Computed values

When the MnZr24W7N48(021) surface (Cm) is calculated with r2SCAN meta-GGA, the γ_surf is 1.01 J m⁻².